Simulation summary

With HISS + transition-state theory with r²SCAN prefactors, we obtain for oxygen vacancy, amorphous InGaZnO₄, 3 K/ps cooling (168-atom cell, configuration 6) (remark: a learned potential made the glass; not checked against measurements) an Arrhenius E_a of defect diffusivity D, charge +2, 100–400 °C of 1.66 eV and a common logarithm of the pre-exponential diffusion constant D₀ in cm² s⁻¹, charge state +2, 100 to 400 °C of -1.6.